Simulation summary

gas-phase reaction e + WCl4(OH) → OH⁺ + WCl4 + 2e / ωB97M-V//ωB97X-D3(BJ) (remark: not checked against measurements) / thermochemical threshold energy at 0 K 16.43 eV